First-principles data

Sc2CoAs (Amm2) by vdW-DF3-opt2 -> volume 17.1 Å³/atom
LaC₈ (P6/mmm, #191) by r2SCAN+D3(BJ) -> volume 11.2 Å³/atom
Ba₃Ag₃Al₂CdGe₆ (F222, #22) by r2SCAN -> volume 23.0 Å³/atom
NiAl₆ (R-3, #148) by r2SCAN+rVV10 -> volume 14.7 Å³/atom
Nb₆CoRh (Pm-3, #200) by r2SCAN -> volume 16.6 Å³/atom
PtNiAl₃ (P3m1, #156) by PBEsol -> volume 14.7 Å³/atom
Nb₄Mo₃Ru (Pmmm, #47) by PET-OMAD-S (machine-learned potential) -> volume 16.1 Å³/atom
ordered SnS₀.₂Se₀.₈ (I4/mmm, #139) by PBEsol -> volume 25.7 Å³/atom
Al2SeS2 (Cc) by PBEsol (remark: doubtful: it relaxed to a cell whose proportions differ from the given one's by over 8%) -> volume 22.4 Å³/atom
BaCaBi (P4/nmm, #129) by r2SCAN -> volume 39.4 Å³/atom
PoSe (P4/mmm, #123) by r2SCAN -> volume 30.6 Å³/atom
In₂AuCoSb₂ (R-3m, #166) by r2SCAN -> volume 22.4 Å³/atom